Simulation summary

With transition-state theory on r²SCAN+rVV10, we obtain for the reaction SiH3* + H* → SiH2* + H2(g) (elimination from an adsorbed fragment; the group's H leaves with the other site's H) at the two atoms of one dimer (Ge-SiH3 and Ge-H) on otherwise H-covered Si(001)-2×1 (2.36 nm² cell) (remark: not checked against measurements; a spin crossing wasn't calculated) a log10 of the rate constant of crossing the barrier in s⁻¹ (400 °C) of -3.4, a log10 of the rate constant of crossing the barrier in s⁻¹ (600 °C) of 0.7, a log10 of the rate constant of crossing the barrier in s⁻¹ (800 °C) of 3.3 and a log10 of the rate constant of crossing the barrier in s⁻¹ (1000 °C) of 5.1.
With PBE0-D3(BJ), we obtain for gaseous MnCl3 a dipole moment of 0.61 D, a HOMO energy of -8.87 eV, a calculated HOMO-LUMO gap of 3.20 eV, a zero-point energy of 9.5 kJ/mol, a standard entropy at 298 K of 350 J/(mol K) and a harmonic wavenumber of the strongest infrared band of 497 cm-1.
With rev-vdW-DF2, we obtain for the band of the symmetric N-H stretch of NH2 bonded to Si (2 modes per cell) at the reacting site after the step N-H* + Hf(NEtMe)4 → N-Hf(NEtMe)3* + HNEtMe on (0001) surface of β-Si3N4 bearing 6.0 NH2 and 6.0 NH per square nanometer (1.5 nm² cell) (remark: the product may have lower forms) a mean length of the stretching bonds of 1.022 Å.
With PBEsol, we obtain for wurtzite AlN with Ca on 12.5% of the cation sites and Hf on 12.5% of the cation sites (stress-free, one quasi-random Al36Ca6Hf6N48 cell, uniform polarization reversal through the layered hexagonal structure) (remark: not checked against measurements) a switching barrier of 128.8 meV per formula unit, an energy of the reversed state relative to the start, with the dopants left in place of -9.5 meV per formula unit and a spontaneous polarization (half the charge switched along c) of 115.1 μC/cm².